With r²SCAN+U, we obtain for Ti2FeO5 (C2/c, #15) a formation energy of -2.84 eV/atom.
Calculations on CrBaS2 (P4/nmm, #129) with r2SCAN yield a formation energy of -1.66 eV/atom.
Calculations on NpP2S6 (P42/m, #84) with r²SCAN+rVV10 yield a formation energy of -0.82 eV/atom.
With r2SCAN, we obtain for In4Pd2Sc5 (Pbam, #55) a formation energy of -0.75 eV/atom.
Calculations on C2H7I3N2O2 (P21/c, #14) with r²SCAN+rVV10 yield a formation energy of -0.49 eV/atom.
With r²SCAN+rVV10, we obtain for KNaCl2 (R-3m) a formation energy of -2.20 eV/atom.
With r²SCAN+rVV10, we obtain for Mn3Te8 (R-3) a formation energy of -0.30 eV/atom.
With r2SCAN, we obtain for La2ScIn (I4/mmm) a formation energy of -0.31 eV/atom.
With r2SCAN, we obtain for Ir5Cr (P-62m, #189) a formation energy of -0.09 eV/atom.
With r²SCAN+rVV10, we obtain for TiMn2Na2Te6 (C2/m, #12) a formation energy of -0.72 eV/atom.
Calculations on Li3Y3MnS8 (R-3m) with r2SCAN yield a formation energy of -1.81 eV/atom.
Calculations on CaNi2Zn9 (P6/mmm) with r2SCAN yield a formation energy of -0.14 eV/atom.